First-principles data

We ran DD-r2SCAN on a pair made of a N atom occupying an O lattice site and a F atom occupying an O lattice site in hafnium oxide (Pca21) (charge-state-specific ground-state geometry) (remark: its two charges lie on unlike sites or axes; not checked against measurements) and found that its transition level above valence band (0/-2) is 6.18 eV, its pressure coefficient of the transition level's height above the valence band (0/-2) is 18 meV/GPa and its pressure coefficient of the transition level's depth below the conduction band (0/-2) is -6 meV/GPa.

We ran HSE06 hybrid DFT on Pt on Si's site in 4H-SiC (P63mc) (in its lowest form at each charge) (remark: the spin is unsure; not checked against measurements) and found that its transition level above valence band (+1/0) is 1.20 eV, its pressure coefficient of the transition level's height above the valence band (+1/0) is 5 meV/GPa and its pressure coefficient of the transition level's depth below the conduction band (+1/0) is -2 meV/GPa.